First-principles data

[PBEsol+DMFT] hcp Fe, Ir_Fe, 1 in 36: maximum long-time d-shell magnetic moment in the paramagnetic phase = 0.368 μB, largest unscreened (instantaneous) d-shell local moment = 1.870 μB
[HSE12s] O6 Si2 V1 (space group C2/c): calculated bandgap = 3.42 eV
[AM05] InAlAsSb (space group Pm), Se substituting for Sb (next to 1 Al and 3 In), 1 in 6 (remark: doubtful: it includes the strain energy of another functional's geometry): substitution energy = -0.50 eV
[vdW-DF-cx] TiTa2Si2 (space group P4/mbm), Al substituting for Si, 1 in 12 (remark: doubtful: it includes the strain energy of another functional's geometry): substitution energy = 1.04 eV
[LAK] NbMoN (space group P4/nmm): D(E) averaged from about 0.4 eV below to about 0.4 eV above EF = 0.297 states/eV per atom
[rVV10+SOC] (0 0 1) Cl3 K2 Tl1 surface (space group Immm), 20.0 Å film: conduction band minimum below the vacuum level = 1.83 eV
[r²SCAN+rVV10] Rb2MnHgCl6 (space group Fm-3m), (100) surface, 10.8 Å film (remark: not the ground state): ionisation energy = 5.68 eV
[PET-MAD-S 1.6 (machine-learned potential)] Al4 Cu1 La2 Pd3 (space group P-4m2), Cu_Pd^{0} (5-fold site), 30-atom cell, from the pure elements: E_f = 1.20 eV
[PET-OMat-S (machine-learned potential)] Al9 Cu1 Ni1 Pt4 (space group P1), Va_Pt^{0} (site 4 of 4), 45-atom cell, from the pure elements: E_f = 3.60 eV
[WC] (1 1 0) Nb6 Ti2 Zr1 surface (space group C2/m), 8.3 Å film: D(E) averaged from about 0.2 eV below to about 0.2 eV above EF = 1.243 states/eV per atom
[HSE06 hybrid DFT] rhombohedral BaBiO3, Zr_Bi (site 1 of 2), 1 in 8: calculated largest eigenvalue gap in the neighborhood of the Fermi level = 0.287 eV, calculated occupied-unoccupied gap = 0.000 eV
[HSE06 hybrid DFT] Co1 Cu1 La2 O6 (space group R-3): D(E) averaged from about 0.4 eV below to about 0.4 eV above EF = 0.001 states/eV per atom, max. atomic spin moment ms = 1.016 μB